First-principles data

crystal	case	method	remark	result
third transition state of the Si-Ge bond rupture mechanism in the wet etching of SiGe by aqueous OH⁻ (cluster model SiH2F-GeH3)	3 further explicit waters, etchant at 1 mol/L, associative path; at this point: H transfer	ωB97M-V/SMD//B3LYP-D4	-	IAO partial charge of the central Si 1.43 e; IAO charge on the leaving Ge -0.13 e
Si(GeH3)2(OH)-GeH3 cluster model of SiGe in the second intermediate state of silicon–germanium bond scission by HF2⁻ in water	3 further explicit waters, etchant at 1 mol/L, associative path; at this point: with the bond broken and a new group on the center	ωB97M-V/SMD//B3LYP-D4	a structure keeps a stray imaginary mode	IAO partial charge of the central Si 1.17 e; IAO charge on the leaving Ge -0.13 e; Wiberg bond order (WBO) of the new silicon–fluorine bond 0.58
second transition state in the aqueous cleavage of the Si-Si bond of Si(BH3⁻)(SiH3)(OH)-SiH3 (a cluster model of silicon with boron) by HF	3 further explicit waters, etchant at 1 mol/L, direct path with no adduct; at this point: 2 H transfers	ωB97M-V/SMD//B3LYP-D4	-	IAO partial charge of the central Si 1.22 e; IAO charge on the leaving Si -0.08 e
third transition state in the aqueous cleavage of the Si-H bond of SiH(GeH3)2-H (a cluster model of SiGe) by OH⁻	3 further explicit waters, etchant at 1 mol/L, associative path; at this point: H transfer	ωB97M-V/SMD//B3LYP-D4	-	IAO partial charge of the central Si 0.80 e; IAO charge on the leaving H -0.43 e
the intermediate in the aqueous cleavage of the Si-Ge bond of Si(GeH3)(OH)2-GeH3 (a cluster model of SiGe) by HCl	3 further explicit waters, etchant at 1 mol/L, its parts already together, direct path with no adduct; at this point: with the bond broken and a new group on the center	ωB97M-V/SMD//B3LYP-D4	-	IAO partial charge of the central Si 1.36 e; IAO charge on the leaving Ge -0.29 e; Wiberg bond order (WBO) of the new silicon–chlorine bond 0.82
intermediate in the aqueous cleavage of the Si-Sn bond of SiH2(OH)-SnH3 (a cluster model of SiGeSn) by water	3 further explicit waters, in pure water, direct path with no adduct; at this point: with the bond broken and a new group on the center	ωB97M-V/SMD//B3LYP-D4	-	IAO partial charge of the central Si 1.38 e; IAO charge on the leaving Sn -0.03 e
third transition state in the aqueous cleavage of the Si-Si bond of SiH2(OH)-Si(SiH3)3 (a cluster model of silicon) by HF2⁻	3 further explicit waters, etchant at 1 mol/L, associative path; at this point: H transfer	ωB97M-V/SMD//B3LYP-D4	-	IAO partial charge of the central Si 1.43 e; IAO charge on the leaving Si -0.35 e
third transition state of the Si-Ge bond rupture mechanism in the wet etching of SiGe by aqueous OH⁻ (cluster model Si(GeH3)3-GeH3)	3 further explicit waters, etchant at 1 mol/L, associative path; at this point: H transfer	ωB97M-V/SMD//B3LYP-D4	-	IAO partial charge of the central Si 0.64 e; IAO charge on the leaving Ge -0.10 e
the third transition state in the aqueous cleavage of the Si-Si bond of SiH2(OH)-SiH3 (a cluster model of silicon) by OH⁻	3 further explicit waters, etchant at 1 mol/L, associative path; at this point: H transfer	ωB97M-V/SMD//B3LYP-D4	-	IAO partial charge of the central Si 1.35 e; IAO charge on the leaving Si -0.05 e
the third transition state in the aqueous cleavage of the Si-Si bond of SiH(OH)-SiH2 in the ring SiH(OH)(SiH2)3 (a cluster model of amorphous silicon) by OH⁻	3 further explicit waters, etchant at 1 mol/L, associative path; at this point: 2 H transfers	ωB97M-V/SMD//B3LYP-D4	-	IAO partial charge of the central Si 1.24 e; IAO charge on the leaving Si -0.05 e
third transition state in the aqueous cleavage of the Si-Ge bond of Si(OSiH3)(GeH3)2-GeH3 (a cluster model of SiGe under its native oxide) by HF2⁻	3 further explicit waters, etchant at 1 mol/L, associative path; at this point: Si-F forms and H transfer	ωB97M-V/SMD//B3LYP-D4	-	IAO partial charge of the central Si 1.20 e; IAO charge on the leaving Ge -0.37 e; Wiberg bond order of the Si–F bond being formed 0.14
third intermediate in the aqueous cleavage of the Si-Ge bond of SiH2(GeH3)-GeH3 (a cluster model of SiGe) by HF2⁻	3 further explicit waters, etchant at 1 mol/L, associative path; at this point: with the bond broken and a new group on the center	ωB97M-V/SMD//B3LYP-D4	-	IAO partial charge of the central Si 0.99 e; IAO charge on the leaving Ge -0.38 e